compound, space group, system, functional, ionization potential [eV]
Sr2NiMoO6, I4/m, (100) surface, r2SCAN+U+rVV10, 5.86